DFT results

reaction chd* → cyclo[CH2CHCHCHCHCH]* + H* on Ru(0001) precovered with 1.9 (Cp) per nm², 1.59 nm² cell, chd: 1,3-cyclohexadiene by rev-vdW-DF2 (remark: this method missed its lab check on clean surfaces' barriers; any barrier to entering the layer is left out) → apparent activation barrier, referenced to the gas-phase reactant -1.95 eV
reaction Cu(Me-amd)* → Cu(CH3NC(CH3)NCH2)* + H* on Al-terminated θ-CuAl2(001) precovered with 6.2 C2H5 per nm², 1.46 nm² cell, Me-amd: N,N'-dimethylacetamidinate by rev-vdW-DF2 (remark: this method missed its lab check on clean surfaces' barriers; the layer has a lower arrangement that the search missed; the surface itself rearranges; the layer rearranges into a higher form than its reference, and a lower one may exist) → apparent activation barrier, referenced to the gas-phase reactant -0.98 eV, transition-state destabilization relative to the clean surface, both energies referenced to the gas (positive = less stable) 2.76 eV
Al(C2H5)3* → Al(C2H5)2* + C2H5* step on a mixed Al/Sc-terminated Al3Sc(111) slab carrying 5.2 co-adsorbed C2H5 per nm² beforehand, cell cross-section 1.16 nm^2 by RPBE//rev-vdW-DF2 (remark: the layer rearranges into a higher form than its reference, and a lower one may exist) → apparent activation barrier, referenced to the gas-phase reactant 3.93 eV
reaction HI* → H* + I* on Rh(111) precovered with 2.5 Me-amd per nm², 1.57 nm² cell, Me-amd: N,N'-dimethylacetamidinate by optB88-vdW//rev-vdW-DF2 (remark: the same calculation in rev-vdW-DF2 missed its lab check on clean surfaces' barriers; any barrier to entering the layer is left out; the saddle is mainly another motion than the bond's breaking) → apparent activation barrier, referenced to the gas-phase reactant -0.72 eV
surface reaction H2O_ads → OH_ads + H_ads on Mo(110) with 6.2 × 10¹⁴ cm⁻² of preadsorbed I, cell cross-section 1.12 nm^2 by RPBE//rev-vdW-DF2 (remark: any barrier to entering the layer is left out) → apparent activation barrier, referenced to the gas-phase reactant 0.82 eV
the reaction HCOOH* → HCO* + OH* on Ir(111) precovered with 1.9 (Cp) per nm², 1.61 nm² cell by r2SCAN+rVV10//rev-vdW-DF2 (remark: the same calculation in rev-vdW-DF2 missed its lab check on clean surfaces' barriers; the layer has a lower arrangement that the search missed; any barrier to entering the layer is left out) → apparent activation barrier, referenced to the gas-phase reactant -0.59 eV
bond scission of adsorbed SiI3CH3 that gives CH3* and SiI3* on the Si-terminated (110) surface of Mo5Si3 by RPBE//rev-vdW-DF2 (remark: only an estimate, as no saddle converged) → apparent activation barrier, referenced to the gas-phase reactant 1.20 eV
the reaction Co(iPr-amd)2* → Co(iPr-amd)* + iPr-amd* on Co/Si-terminated CoSi(100) precovered with 10.2 H per nm², 1.56 nm² cell, iPr-amd: N,N'-diisopropylacetamidinate by r2SCAN+rVV10//rev-vdW-DF2 (remark: the same calculation in rev-vdW-DF2 missed its lab check on clean surfaces' barriers; the energy of spin polarization is rev-vdW-DF2's; only an estimate, as no saddle converged; the slab's lower magnetic state isn't used; may be bound too weakly, as this method favours another spin) → apparent activation barrier, referenced to the gas-phase reactant -1.63 eV